Simulation summary

[r2SCAN+rVV10 shifted to the HSE06 gap] La5GaTe8 (I-4): real part of the refractive index at 589 nm with the electric field perpendicular to c = 4.40, refractive index at 589 nm for light polarized along c = 4.21
[r2SCAN shifted to the HSE06 gap] F5 Fr1 Pb1 (Imma): index of refraction along a at a wavelength of 589 nm = 1.50, refractive index n along [010] at λ = 589 nm = 1.55, refractive index at 589 nm for light polarized along c = 1.55